| Crystal | Symmetry | System | Functional | Remark | Result |
|---|---|---|---|---|---|
| reaction of the F⁻ anion with Ge(OH)F2–OGe(OH)3 (model compound for GeO2) that cleaves the Ge–O linkage in water | - | 3 added explicit waters, c(etchant) = 1 mol/L, associative path instead of the lowest path located | ωB97M-V/C-PCM//B3LYP-D4 | this method missed its lab check | Gibbs energy barrier at 25 °C (largest rise from the reactants or any minimum reached first) 32.5 kJ/mol |
| elementary step CH3NCH* + * → CH2NCH* + H* on θ-CuAl2(001) with Al termination | - | - | optB88-vdW//rev-vdW-DF2 | the same calculation in rev-vdW-DF2 missed its lab check | activation barrier from the adsorbed reactant 0.86 eV |
| glassy InGaZnO4 | - | Zn atom (neighbours O at 1.99, 2.08, 2.14 and 2.21 Å; H at 1.72 Å; nearest metal In at 3.05 Å; 1.72 Å from the defect) at an O vacancy holding one H (charge -1; as H on metal; the missing O was bonded to 2 Ga and 1 Zn; nearest metals Ga at 1.9 Å, Zn at 2.1 Å, Ga at 2.7 Å, Ga at 3.1 Å and Zn at 3.4 Å) | DFT (r2SCAN) | such values missed their lab check; a learned potential made the glass; it may ionize in a larger cell; metals trap two of the electrons, and in HSE06 such forms are almost never as stable as charge +1 | quadrupole coupling C_Q of ⁶⁷Zn -13.7 MHz; field-gradient asymmetry η 0.58 |
| F-covered W(110) (0.9 F atoms per nm² on the terrace) | - | etch step *WF2 + *F → WF3(g) (the W is an adatom, and takes F from the terrace), cell area 1.13 nm² | r²SCAN+rVV10 | not checked against measurements; the open-shell product is less sure | reaction energy (to the separated products) 5.65 eV; desorption energy of the gaseous product 5.59 eV |
| hafnia | #29 | Ti_Hf-O_i associate, lowest-energy configuration for each charge state | hybrid DFT (HSE06) | not checked against measurements | transition level above valence band (+2/0) 1.05 eV; pressure coefficient of the transition level's height above the valence band (+2/0) 3 meV/GPa; pressure coefficient of the transition level's depth below the conduction band (+2/0) 5 meV/GPa |
| non-crystalline SiO2 with 4.1 surface OH groups per square nanometer | - | reaction O-H* + MoCl5 → O-MoCl4* + HCl at a full inhibitor layer of pivalic acid (bound by tBuCOOH + OH* → C5H9O2* + H2O; 2.8 per nm²), 10 Pa gas pressure, 1.45 nm² cell | transition-state theory on rev-vdW-DF2//r²SCAN+rVV10 | not checked against measurements; one patch of a glass that a learned potential made; the slab has a lower form; with estimated vibrations | log10 of the net rate per site in s⁻¹, ignoring competing reactions (250 °C) -11.8; log10 of the net rate per site in s⁻¹, ignoring competing reactions (400 °C) -9.3; log10 of the net rate per site in s⁻¹, ignoring competing reactions (550 °C) -7.7 |
| non-polar orthorhombic HfO2 (space group Pbcn) doped with 6.25 cat.% Ti | - | Hf30Ti2O64 SQS supercell, one configuration, matched to the polar phase's (111) plane at +3% biaxial strain, own lowest-energy orientation | HSE06 on r²SCAN+rVV10 geometries | not checked against measurements | energy relative to the polar Pca21 film -31.7 meV per formula unit |
| neutral V atom interacting with a neutral Ta atom in vacuum | - | lowest-energy spin-unrestricted solution found | scalar-relativistic Hartree-Fock | unlike r2SCAN's | net number of unpaired spins (0.35 Å apart) 0.00; net number of unpaired spins (1.3 Å apart) 2; net number of unpaired spins (1.4 Å apart) 2; net number of unpaired spins (1.6 Å apart) 0.00 |
| gaseous WHF2 | - | name: difluorohydridotungsten | binary-encounter-Bethe (BEB) theory on Hartree-Fock orbitals with an ωB97M-V threshold | not checked against measurements; Hartree-Fock's electronic state may differ from DFT's; a ground state's spin is unsure | electron-impact ionization rate coefficient (Maxwellian electrons, kT = 2 eV) 1.6e-16 m³/s; electron-impact ionization rate coefficient (Maxwellian electrons, kT = 3 eV) 1.2e-15 m³/s; electron-impact ionization rate coefficient (Maxwellian electrons, kT = 5 eV) 7.7e-15 m³/s; electron-impact ionization rate coefficient (Maxwellian electrons, kT = 10 eV) 4.2e-14 m³/s |
| clean Mo(110) surface | - | N atom (in C6H6N; bonded to H and C, and to 2 Mo of the surface) of the adsorbed product of the step aniline → NHPh* + H* (aniline dissociates at a bond to H), at a coverage of 0.89/nm² | PBEsol ΔSCF on r²SCAN+rVV10 geometries | not checked against measurements; the product may have lower forms | core-level N 1s binding-energy shift (relative to N bonded to 2 H and C in gaseous aniline, after adding the adsorbate-free surface's work function) -1.94 eV |
| gaseous TaCl5(NMe3) | - | name: pentachloro(trimethylamine)tantalum | binary-encounter-Bethe (BEB) theory on Hartree-Fock orbitals with an ωB97M-V threshold | not checked against measurements; Hartree-Fock's electronic state may differ from DFT's | peak total electron-impact ionization cross section 28.3 Å²; electron energy at the peak of the ionization cross section 74 eV |
| gallium nitride | - | In_Ga-V_N associate, spin state with total moment 1 μB for defect charge +2 and 0 μB for defect charge +1 | DD-r²SCAN | such values missed their lab check | vertical emission energy if radiative (electron capture at charge +2) 2.51 eV; vertical photoionization energy (hole release from charge +2) 1.18 eV |
| aluminum nitride | #186 | B4 structure, compression ∥ [0001], uniaxial stress state | DFT (r2SCAN) | - | true compressive stress (at 0.8% compressive strain) 2.74 GPa; true compressive stress (at 2% compressive strain) 6.61 GPa; true compressive stress (at 4% compressive strain) 12.3 GPa; true compressive stress (at 6% compressive strain) 16.4 GPa; true compressive stress (at 8% compressive strain) 18.2 GPa; true compressive stress (at 8.6% compressive strain) 18.2 GPa |
| Ni_ML/Ru(0001) (pseudomorphic) | - | - | RPBE | the added element's arrangement is assumed | work function 4.54 eV |
| tantalum phosphide | #109 | freestanding 1.16-nm-thick (100)-oriented thin film, 7-layer slab at 300 K, current in the [010] direction | PBEsol on rescaled r²SCAN geometries | not checked against measurements | ballistic conductance per width 4.07 G₀/nm; ballistic conductance per cross-sectional area 0.273 ×10¹⁵ S/m²; ratio to the bulk's ballistic conductance per area 5.35; ratio to the bulk's conductivity (at the same constant relaxation time) 2.88; share of the ballistic conductance in the majority spin channel 51 % |
| a shorted capacitor of wurtzite GaN (0001) between Ti-ended TiC(111) electrodes | - | 8 cation planes thick, rock-salt TiC strained to fit the film, abrupt single-domain model, at the interface that the polarization points toward | r²SCAN+rVV10 | not checked against measurements; the film reconstructed here | areal density of contacts from the film's N to the electrode's Ti 34.2 per nm²; shortest length of contacts from the film's N to the electrode's Ti 2.31 Å; mean length of contacts from the film's N to the electrode's Ti 2.32 Å; areal density of contacts from the film's Ga to the electrode's Ti 34.2 per nm²; shortest length of contacts from the film's Ga to the electrode's Ti 3.02 Å; mean length of contacts from the film's Ga to the electrode's Ti 3.03 Å |
| the Al-rich antiphase boundary on (1 0 1) with displacement vector 1/2[1 -1 0] in L12 Al3Li | - | - | DFT (r2SCAN) | - | excess volume per area (against the perfect crystal with as many atoms) 0.00 Å; shortest Li-Li distance 3.97 Å; shortest Li-Al distance 2.79 Å; shortest Al-Al distance 2.80 Å |
| In3AlAs4 | P-43m | F on As's site, an ordered alloy | G₀W₀@r²SCAN + r²SCAN+rVV10 relaxation energies | spin-orbit coupling matters here, and is left out; not converged with the cell's size; not checked against measurements | transition level above valence band (+2/0) 0.44 eV |
| α-germanium telluride | - | point defect Rh_Ge | DD-RSH-CAM | spin-orbit coupling matters here, and is left out; less sure for a partly filled d or f shell; a lower state may be missing; a charge may not be stable; this method missed its lab check | transition level above valence band (+1/0) 0.05 eV; transition level below conduction band (+1/0) 0.50 eV |
| glassy In2O3 | - | In atom (bonded to 5 O; 3.65 Å from the defect) at an O vacancy holding two H (charge 0; as two H on metals; the missing O was bonded to 4 In; nearest metals In at 2.1 Å, In at 2.4 Å, In at 2.7 Å, In at 2.8 Å and In at 3.5 Å) | DFT (r2SCAN) | not checked against measurements; a learned potential made the glass; includes a lasting rearrangement of the glass; with the core hole its sign may differ | initial-state In 1s binding-energy shift (relative to its element's mean in the defect-free film) 0.16 eV; initial-state In 1s binding-energy shift (relative to the same atom without the defect) -0.01 eV |
| SiHN(C(CH3)(NCH(CH3)2))(CH(CH3)2) adsorbed on Si-terminated CoSi2(111) | - | - | rev-vdW-DF2 | - | shortest bond from adsorbate N to surface Si 1.93 Å; shortest bond from adsorbate Si to surface Co 2.21 Å; shortest bond from adsorbate Si to surface Si 2.31 Å; longest C-C bond length within the adsorbate 1.53 Å; longest C-N bond length within the adsorbate 1.50 Å; N-Si bond length within the adsorbate 1.84 Å |
| Cu3Ti-type Cu3Sn | - | top surface (111), transport within that plane at right angles to [10-1], monocrystalline, completely diffuse boundary scattering, cell chosen with a < b | r²SCAN + a Boltzmann size-effect model | not checked against measurements; its bulk resistivity comes from a calculation that missed its lab check | square-wire resistivity at 295 K (5 nm wide) 26.1 μΩ cm; square-wire resistivity at 295 K (10 nm wide) 16.0 μΩ cm; square-wire resistivity at 295 K (20 nm wide) 10.9 μΩ cm |
| [Zn(H2O)6]²⁺ + C5H7O2⁻ = [Zn(C5H7O2)(H2O)4]⁺ + 2 H2O (aqueous) | - | ligand, in any protonation state: acetylacetonate | r²SCAN-D4/SMD//B3LYP-D4 with no outer waters | the same calculation in ωB97M-V/SMD missed its lab check; the method's mean absolute error on like measurements is 8.8 log units | log10 of the binding constant at 25 °C 13.8 |
| gas-phase reaction Cu(acac)(thf) → Cu(acac) + THF | - | acac: acetylacetonato, thf: tetrahydrofuran | PBE0-D3(BJ) | - | Cu-O distance to the leaving ligand in the reactant 1.939 Å; total Wiberg-Mayer bond order to the leaving ligand 0.22; relaxed force constant of the bond that breaks 111 N/m; Bader charge on the leaving ligand in the reactant 0.07 e; electronic dissociation energy to unrelaxed fragments 111 kJ/mol |
| an isolated pair of neutral Kr and I atoms | - | lowest electronic state found, relative to the separate atoms | scalar-relativistic r²SCAN | not checked against measurements | interaction energy (1.3 Å apart) 82.16 eV; interaction energy (1.4 Å apart) 57.67 eV; interaction energy (1.5 Å apart) 40.69 eV; interaction energy (1.6 Å apart) 28.99 eV; interaction energy (1.8 Å apart) 15.12 eV; interaction energy (2 Å apart) 7.835 eV |
| inverse perovskite Sc3InN | - | r2SCAN-relaxed structure | LAK + Boltzmann transport with a constant mean free path | the same calculation in r2SCAN missed its lab check | apparent carrier density from the size of the mean Hall coefficient at 295 K 1.54 ×10²² cm⁻³; Hall mobility at 295 K per nm of mean free path 2.08 cm²/(V s) |
| the reaction CH3CO* → CH2CO* + H* on Ir(111) precovered with 7.8 CO per nm² | - | 1.03 nm² cell | harmonic transition-state theory on rev-vdW-DF2 | this method missed its lab check on clean surfaces' barriers; the layer rearranges into a higher form than its reference, and a lower one may exist | log10 of the forward rate constant in s⁻¹ (200 °C) 0.0; log10 of the forward rate constant in s⁻¹ (300 °C) 2.1; log10 of the forward rate constant in s⁻¹ (400 °C) 3.7; log10 of the backward rate constant in s⁻¹ (300 °C, per site at unit coverages) 6.7 |
| gas-phase dissociative ionization e⁻ + Ta(vinyl)F4 → Ta(vinyl)F3⁺ + F + 2 e⁻ | - | - | PBE0-D3(BJ)//ωB97X-D3(BJ) | not checked against measurements | thermochemical threshold energy at 0 K 12.80 eV |
| amorphous In-Ga-Zn oxide (In:Ga:Zn = 3:1:2) | - | O atom (bonded to 3 In and 1 Ga at 1.93 to 2.31 Å), defect-free, quenched sample 5 | HSE06 on r²SCAN geometries | such values missed their lab check; a learned potential made the glass | quadrupole coupling C_Q of ¹⁷O -2.69 MHz |
| molecular O2 at an interstitial site in a-In-Ga-O (In:Ga atomic ratio 1:2) | - | mean over near-void sites | DFT (r2SCAN) | a learned potential made the glass; not checked against measurements, and a related check on crystals missed | effective correlation energy U 0.31 eV |
| amorphous In-Ga-Zn oxide (In:Ga:Zn = 1:1:4) | - | In atom (bonded to 6 O; 2.58 Å from the defect) at interstitial H (charge +1; as a hydroxyl; nearest metals Zn at 2.5 Å, Zn at 2.5 Å, In at 2.6 Å, Zn at 2.7 Å and In at 2.7 Å) | DFT (r2SCAN) | not checked against measurements; a learned potential made the glass; includes a lasting rearrangement of the glass; without the cell's charged background, about 0.2 eV higher per unit of positive charge; with the core hole its sign may differ | initial-state In 1s binding-energy shift (relative to its element's mean in the defect-free film) -0.28 eV; initial-state In 1s binding-energy shift (relative to the same atom without the defect) 0.10 eV |
| beta-silicon nitride | - | point defect V_N, charge -2, spin 1/2, on the N site with 3 Si at a mean 1.74 Å, about Cs symmetry, nucleus: Si with 3 N at 1.79 to 1.82 Å and 1 Si at 2.47 Å, 2.47 Å from the atom with the most spin, mean of 2 alike | PBEsol on HSE06 geometries | the isotropic part lacks core polarization | isotropic ²⁹Si hyperfine coupling a -91.2 MHz; axial ²⁹Si hyperfine coupling b (A∥ = a + 2b) -13.7 MHz |